{"formula": "Ba₄O₅Pb", "sg": "I4, No. 79", "case": "+3% biaxial (001) strain at constant perpendicular cell length", "xc": "TPSS", "calculated lowest direct band-gap energy E_dir [eV]": 2.877}
{"formula": "YPd3Al2", "sg": "P6/mmm", "xc": "r2SCAN+SOC", "E_f [eV atom⁻¹]": -0.91}
{"formula": "CuMgO₅Zn₃", "sg": "Imm2, No. 44", "xc": "HSE", "volume [Å^3/atom]": 11.9}
{"formula": "BaSr2Mg", "sg": "P4/mmm", "case": "on the lattice of BaSr2Zn", "xc": "GGA-PBEsol", "average nearest-neighbor distance ⟨dNN⟩ [angstrom]": 3.601, "⟨d⟩ from the Mg site to its 8 NNs [angstrom]": 3.483}
{"formula": "CrRh₄", "sg": "I4/m, No. 87", "case": "uniaxially strained by -0.5% along [100]", "xc": "AM05+SOC", "total magnetic moment per atom [μ_B/atom]": 0.31}
{"formula": "K2NaGaI4", "sg": "P2/m", "xc": "GGA-PBEsol", "Debye temperature (elastic) [K]": 139.6}
{"formula": "K₂PtS₂", "sg": "Immm, No. 71", "case": "+2% (010) biaxial strain", "xc": "GGA-PBEsol", "static dielectric constant ε0": 10.1}
{"formula": "Al₅N₂Sb₃", "sg": "Imm2, No. 44", "xc": "HSE", "remark": "without LO-TO splitting", "top zone-centre optical mode [1/cm]": 684}